First-principles data

alpha-UB2C (001), 8.1 Å slab
functional: r2SCAN+D4
vacuum work function: 4.49 eV

HfNi2Si2 (100) (space group P4/nmm, no. 129), 3.7 Å slab
functional: HISS
vacuum work function: 4.53 eV